First-principles data

Crystal & Space group & System & Method & Remark & Result \\
\hline
HfV & Cmmm & on the lattice of TaV & DFT (PBE) & - & average nearest-neighbour interatomic distance 2.702 Å; average nearest-neighbor distance at the 8-coordinate Hf site 2.755 Å \\
cubic CuRu2P2I2 & F-43m & uniaxial strain ∥ [111]: +1%, transverse dimensions constant & DFT (PBE) & - & average nearest-neighbour interatomic distance 2.375 Å; minimum first-shell distance around P 2.312 Å; d_max from P to its first coordination shell 2.456 Å \\
hexagonal ordered In0.5Ga0.5Te & P-6m2 & +1.6% (0001) biaxial strain, out-of-plane dimension fixed & PBE+D3(BJ) & - & average nearest-neighbour interatomic distance 2.704 Å; minimum first-shell distance around Te 2.731 Å; d_max from Te to its first coordination shell 2.842 Å \\
orthorhombic bismuth selenide & Pnma & -2.4% (010) biaxial strain, out-of-plane dimension fixed & PBE+D3(BJ) & - & average nearest-neighbour interatomic distance 2.816 Å; minimum first-shell distance around Se 2.772 Å; d_max from Se to its first coordination shell 3.064 Å \\
Ta6NbC7 & R-3m & +2% biaxial strain in the (0001) plane, other dimensions held & DFT (PBEsol) & - & average nearest-neighbour interatomic distance 2.248 Å; minimum first-shell distance around Ta 2.240 Å; d_max from Ta to its first coordination shell 2.255 Å \\
hexagonal TiMoS2Te2 & P-6m2 & +1.5% (0001) biaxial strain, out-of-plane dimension fixed & PBE+D3(BJ) & - & average nearest-neighbour interatomic distance 2.591 Å; minimum first-shell distance around S 2.470 Å; d_max from S to its first coordination shell 2.470 Å \\
SrPbZr2O6 & I-42m & +3% biaxial strain in the (001) plane, other dimensions held & DFT (PBEsol) & - & average nearest-neighbour interatomic distance 2.225 Å; minimum first-shell distance around Sr 2.661 Å; d_max from Sr to its first coordination shell 2.963 Å \\
Ta6Co7 & R-3m & +6.75% shear strain between [11-20] and [1-100] & DFT (PBEsol) & - & average nearest-neighbour interatomic distance 2.456 Å; minimum first-shell distance around Ta 2.555 Å; d_max from Ta to its first coordination shell 3.198 Å \\
rhombohedral Hf2CN & R-3m & +3% (11-20) biaxial strain, out-of-plane dimension fixed & r2SCAN meta-GGA & - & average nearest-neighbour interatomic distance 2.315 Å; minimum first-shell distance around C 2.307 Å; d_max from C to its first coordination shell 2.331 Å \\
orthorhombic barium zirconate & Cmcm & in the unit cell of SrZrO3 & DFT (PBEsol) & - & average nearest-neighbour interatomic distance 2.189 Å; average distance from the Ba site to its first coordination shell 2.823 Å \\
hexagonal Au6CSi2 & P-62m & - & DFT (PBEsol) & doubtful & average nearest-neighbour interatomic distance 2.462 Å; average nearest-neighbor distance at the 6-coordinate C site 2.209 Å \\
layered perovskite Sr2MoO4 & I4/mmm & +2.4% uniaxial strain along [100], other dimensions held & DFT (PBEsol) & - & average nearest-neighbour interatomic distance 2.129 Å; minimum first-shell distance around Mo 1.939 Å; d_max from Mo to its first coordination shell 2.095 Å \\